Calculated properties

Crystal	Symmetry	System	Functional	Remark	E_f [eV]
CHfW	P3m1, No. 156	neutral Oᵢ, 27-atom cell, from the pure elements	LAK	doubtful: it includes the strain energy of another functional's geometry	-2.1
CdMgO₆Sn₂	R3, No. 146	neutral V_Sn (site 2 of 2), 40-atom cell, from the pure elements	MACE-MPA-0 (machine-learned potential)	-	10.2